{"compound": "glassy InGaZnO4", "system": "O atom (bonded to 1 In and 2 Ga; 2.90 Å from the defect) at an O vacancy holding one H (charge +1; as H on metal; the missing O was bonded to 3 In and 1 Ga; nearest metals In at 2.2 Å, Ga at 2.3 Å, In at 2.3 Å, In at 2.7 Å and Ga at 3.6 Å)", "method": "LAK on r2SCAN geometries", "remark": "such values missed their lab check; a learned potential made the glass", "NQCC C_Q for ¹⁷O [MHz]": 4.73}
{"compound": "reaction IrCl3* + Si* → IrCl2* + SiCl* on Si-terminated IrSi(011) (axes b < a < c)", "method": "harmonic transition-state theory on rev-vdW-DF2", "remark": "this method missed its lab check on barriers; the surface itself rearranges; a lower path, on which other bonds change too, may exist; the path may not begin at the reactant's pose", "log10 of the site-normalized backward rate constant in s⁻¹ at unit coverages, 300 °C": 3.1}
{"compound": "β-Si3N4(0001) covered with NH2 (6.0 nm⁻²) and NH (6.0 nm⁻²)", "system": "band of the antisymmetric N-H stretch of weakly hydrogen-bonded NH2 bonded to Si (4 modes per cell) at the reacting site before the step N-MoF5* + NH3 → N-MoF4(NH2)* + HF (earlier: MoF6 binds at N-H and loses F as HF; one surface proton had also moved), 1.5 nm² cell", "method": "PBEsol", "remark": "such values missed their lab check in r2SCAN+rVV10", "intensity-weighted mean harmonic frequency [1/cm]": 3514}
{"compound": "gas-phase dissociative ionization e⁻ + Hnacnac → CH3NC(CH3)CHC(CH3)NH⁺ (rearranged) + CH3 + 2 e⁻", "system": "parent molecule: N,N'-dimethyl-2,4-pentanediimine (enamine)", "method": "PBE0-D3(BJ)//ωB97X-D3(BJ)", "thermochemical reaction threshold ΔE(0 K) [eV]": 7.70}
{"compound": "glassy Ga2O3", "system": "H atom (of a hydroxyl; nearest O at 0.970 and 2.32 Å; its O has Ga at 1.90 Å (which has 4 O), Ga at 2.15 Å (5 O)) at interstitial H (charge +1; as a hydroxyl; nearest metals Ga at 2.4 Å, Ga at 2.6 Å, Ga at 2.6 Å, Ga at 3.1 Å and Ga at 3.4 Å)", "method": "HSE06 on r2SCAN geometries", "remark": "such values missed their lab check, which had only other elements; a learned potential made the glass; includes a lasting rearrangement of the glass", "²H quadrupolar coupling constant (C_Q) [MHz]": 0.288, "asymmetry parameter of the nuclear quadrupole interaction": 0.07}
{"compound": "surface step SiI3(ads) → SiI2(ads) + I(ads) on CsCl-structured RuSi(110) with mixed Ru/Si termination", "method": "harmonic transition-state theory on RPBE//rev-vdW-DF2", "log10(kf/s⁻¹) at 200 °C": 7.8, "log10(kf/s⁻¹) at 300 °C": 8.6, "log10(kf/s⁻¹) at 400 °C": 9.3, "log10 of the site-normalized backward rate constant in s⁻¹ at unit coverages, 300 °C": 10.6}
{"compound": "short-circuited metal-insulator-metal stack (metal: Ir(001), insulator: wurtzite AlN(0001))", "system": "8 cation planes thick, fcc Ir strained to fit the film, abrupt single-domain model", "method": "RPBE on r2SCAN+rVV10 geometries", "remark": "the same calculation in r2SCAN+rVV10 missed its lab check; includes any change in the interface's bonding", "switching-induced shift of the electron injection barrier (P away from minus toward the electrode) [eV]": -0.51}
{"compound": "Lu/Ta co-substituted HfO2 (monoclinic, P21/c) with cation fractions of 3.12% and 3.12%, respectively", "system": "stress-free, one quasi-random Hf30LuTaO64 cell", "method": "r2SCAN+rVV10", "mean static dielectric constant at fixed strain": 17.5, "lowest principal static κ at fixed strain": 14.3, "intermediate principal static dielectric constant at constant strain": 18.3, "ε_max^S (static, largest principal value)": 20.0}
{"compound": "(110)-oriented tungsten with 3.5 × 10¹⁴ chlorine atoms/cm² added to its bare surface", "system": "recoil ejection of Cl from the surface, kick along the outward normal to the Cl atom, which has 3 Cl-W bonds to the surface and is outermost, 0.85 nm² cell at 0 K, one trajectory after a recoil of 4.479 eV", "method": "r2SCAN molecular dynamics", "kinetic energy of Cl along the surface normal at t = 10.5 fs [eV]": 3.84, "kinetic energy of Cl along the surface normal at t = 23.09 fs [eV]": 2.79, "kinetic energy of Cl along the surface normal at t = 38.09 fs [eV]": 1.90, "kinetic energy of Cl along the surface normal at t = 53.08 fs [eV]": 1.34, "kinetic energy of Cl along the surface normal at t = 74.73 fs [eV]": 0.92, "kinetic energy of Cl along the surface normal at t = 100.21 fs [eV]": 0.71}
{"compound": "tetragonal V3B2", "space_group": "P4/mbm, tetragonal", "method": "RPBE + Boltzmann transport", "remark": "the same calculation in r2SCAN missed its lab check", "phonon-limited electrical resistivity along a at 295 K [μΩ·cm]": 12.7, "ρc(295 K), phonon-limited [μΩ·cm]": 7.37, "phonon-limited electrical resistivity at 295 K, averaged over directions [μΩ·cm]": 10.2}
{"compound": "Y-doped polar orthorhombic Hf0.5Zr0.5O2 (Pca2₁) with Y on 6.25% of cation sites and charge-compensating vacancies on 1.56% of O sites", "system": "(111) film at +3% biaxial strain, one quasi-random Hf15Zr15Y2O63 cell", "method": "r2SCAN+rVV10", "mass density [g/cm3]": 7.767, "effective polar optical phonon frequency [1/cm]": 255}
{"compound": "alpha-Al2O3", "space_group": "R-3c", "system": "Fe on Al's site", "method": "r²SCAN", "no. of unpaired electrons for defect charge +2": 3, "no. of unpaired electrons for defect charge +1": 2, "no. of unpaired electrons for defect charge 0": 5, "no. of unpaired electrons for defect charge -1": 4, "no. of unpaired electrons for defect charge -2": 3, "local magnetic moment on the Fe atom in charge state +2, within its PAW sphere [μB]": 2.52}